HSE run on B2 NaCl in Pm-3m finished: calculated minimum direct energy gap = 5.99 eV; vs experiment: NaCl (Fm-3m): band gap 8.75 eV